Calculated properties

orthorhombic tridymite (SiO₂) (space group C222₁, #20)
functional: GGA-PBEsol
formation energy: -2.88 eV per atom
experiment: SiO2 (cristobalite): formation enthalpy = -909.5 kJ/mol (298 K, marked uncertain)

YSc₂AlN₄ (space group Cmmm, #65)
functional: TPSS
remark: doubtful: it includes the strain energy of another functional's geometry
formation energy: -1.67 eV per atom

PbSb₂Te₄ (space group R3̄m, #166)
functional: r²SCAN+rVV10
remark: doubtful: it includes the strain energy of another functional's geometry
formation energy: -0.22 eV per atom

Sb2Se2Te (space group R-3m)
functional: PBEsol+D3(BJ)
remark: doubtful: it includes the strain energy of another functional's geometry
formation energy: -0.15 eV per atom

BiSbSeTe2 (space group R3m), sheet, 1 layer
functional: r²SCAN+D3(BJ)
remark: doubtful: it includes the strain energy of another functional's geometry
formation energy: -0.18 eV per atom

Zn3SSe2 (space group R3)
functional: LAK
remark: doubtful: it includes the strain energy of another functional's geometry
formation energy: -0.96 eV per atom

4H-SnS₂, ultrathin sheet, 1L
functional: LDA
remark: doubtful: it includes the strain energy of another functional's geometry
formation energy: -0.44 eV per atom

InGaAlAs₃ (space group P3m1, #156)
functional: PBE+D3(BJ)
remark: doubtful: it includes the strain energy of another functional's geometry
formation energy: -0.28 eV per atom

In₂Al₂P₃Sb (space group Amm2, #38)
functional: GGA-PBEsol
formation energy: -0.25 eV per atom

GaAl₄As₅ (space group Cm, #8)
functional: GGA-PBE
remark: doubtful: it includes the strain energy of another functional's geometry
formation energy: -0.45 eV per atom

HfZrO₄ (space group Pmmm, #47)
functional: LDA
remark: doubtful: it includes the strain energy of another functional's geometry
formation energy: -3.81 eV per atom

Rb₂CdI₃Cl (space group Immm, #71)
functional: GGA-PBEsol
formation energy: -1.36 eV per atom

WMoSSe3 (space group Cm)
functional: MACE-MPA-0 (machine-learned potential)
remark: doubtful: it includes the strain energy of another functional's geometry
formation energy: -0.65 eV per atom

SnSiGe₂ (space group I4̄2d, #122)
functional: PET-OMat-S (machine-learned potential)
formation energy: 0.05 eV per atom

TiTaSi2 (space group Immm)
functional: WC
remark: doubtful: it includes the strain energy of another functional's geometry
formation energy: -0.45 eV per atom

AgNbO₃ (space group R3̄c, #167)
functional: r²SCAN
formation energy: -1.58 eV per atom